First-principles data

rev-vdW-DF2 gives TlCaSeBr (R3m, rhombohedral) a CBM effective mass of 1.24 mₑ.
DFT-PBEsol predicts that CdMnCs2Br6 (P-3m1, trigonal) (1 + 1 superlattice) (remark: doubtful) has a CBM effective mass of 2.36 mₑ.
optB88-vdW predicts that Cu2NaKSe2 (P-3m1, trigonal) has a CBM effective mass of 0.08 mₑ.
DFT-PBEsol gives ZnMgSe2 (P-421m, tetragonal) (2 + 2 superlattice) a CBM effective mass of 0.16 mₑ.
HISS gives VGd2AsO8 (I-4m2, tetragonal) (1 + 1 superlattice) a CBM effective mass of 1.76 mₑ.
r2SCAN+D3(BJ) predicts that 1T-hafnium disulfide (P-3m1, trigonal) has a CBM effective mass of 0.61 mₑ.
rev-vdW-DF2 predicts that TiSeHBr (R3m, rhombohedral) has a CBM effective mass of 1.13 mₑ.
OFR2 predicts that ScInO3 (R3c) has a CBM effective mass of 0.39 mₑ.
HISS+SOC gives Sc2SeSF2 (P21/m, monoclinic) (2 + 2 superlattice) a CBM effective mass of 0.43 mₑ.
vdW-DF-cx gives V2BiInO8 (I-4, tetragonal) (1 + 1 superlattice) a CBM effective mass of 1.29 mₑ.
TM gives ZrTiGe2O8 (I-4m2) (1 + 1 superlattice) a CBM effective mass of 3.43 mₑ.
DFT-PBEsol gives silver(III) oxide (Ag2O3) (Fdd2, orthorhombic) a CBM effective mass of 0.90 mₑ.
DFT-PBEsol predicts that Mg2SiGeO6 (Amm2, orthorhombic) (2 + 2 superlattice) has a CBM effective mass of 0.38 mₑ.
TASK gives MgSrPH (P-6m2, hexagonal) (remark: doubtful: the cell's symmetry or starting geometry may have kept it from a lower structure) a CBM effective mass of 0.36 mₑ.
DFT-r2SCAN predicts that NbTaY2O8 (I-4, tetragonal) (1 + 1 superlattice) has a CBM effective mass of 2.85 mₑ.
OFR2 predicts that Zn2CdMgSe4 (Pmm2, orthorhombic) has a CBM effective mass of 0.13 mₑ.